Calculated properties

formula, system, functional, remark, result
Ga-O bond breaking by Cl⁻(aq) in Ga2O3 modeled as a Ga(OH)2(H2O)-OGa(OH)2(H2O) cluster, "explicit solvation by 3 further H2O, 1 mol dm⁻³ etchant, mechanism in which the metal first coordinates the new ligand", ωB97M-V/SMD//B3LYP-D4, "this method missed its lab check; includes the metal's uptake of water; the metal may hold too few waters; forms with a further bridge, which can be much lower, were left out", "G_rel of the reactant complex (RC) at 25 °C, with the infinitely separated reactants set to zero -6.0 kJ/mol; Gibbs free energy of the first transition state (Ga-Cl bond formation and H transfer) relative to the separated reactants at 25 °C 3.0 kJ/mol; Gibbs energy with respect to the infinitely separated reactants of the intermediate with the bond intact and a new group other than water coordinated to the metal at 25 °C -12.1 kJ/mol; ΔG_TS2 relative to the free reactants (Ga-O breaking, T = 25 °C) 13.3 kJ/mol; Gibbs free energy of the product complex relative to the separated reactants at 25 °C 4.4 kJ/mol"
one W atom on a perfect GaSe monolayer without a substrate, -, rev-vdW-DF2 on r2SCAN+rVV10 geometries, not checked against measurements; the top is a crossing of two electronic states, cross-layer diffusion barrier from the global-minimum site 3.62 eV
amorphous In-Ga-Zn-O (In:Ga:Zn = 1:2:1), "O atom (neighbours Zn at 1.89 Å (which has 4 O), Ga at 1.90 Å (5 O), In at 2.26 Å (6 O), In at 2.29 Å (6 O)), lower-energy rearrangement of defect-free quenched sample 2, with a broadening of 1 eV, photon energies calibrated to the peak measured for ZnO", r2SCAN with half a core hole, such values missed their lab check; a learned potential made the glass, O K-edge onset energy (σ = 0.25 Mb) 532.04 eV; O K-edge absorption centroid position in the 528–548 eV window 539.01 eV; O K-edge NEXAFS peak position (1st of 5) 535.4 eV; O K-edge NEXAFS peak energy (2nd peak out of 5) 537.2 eV; O K-edge absorption peak energy (3rd of 5 peaks) 539.3 eV; photon energy of the 4th of 5 absorption maxima at the oxygen K edge 541.4 eV
gas-phase reaction Si(CH3)3(N(CH3)2) + HOSiH2OSiH2OH → Si(CH3)3(OSiH2OSiH2OH) + HN(CH3)2, second reactant: a molecular model of a pair of neighbouring silanols; surface modeled: silica, r2SCAN-D4//ωB97X-D3(BJ), not checked against measurements, reaction enthalpy ΔHr (298 K) -74.1 kJ/mol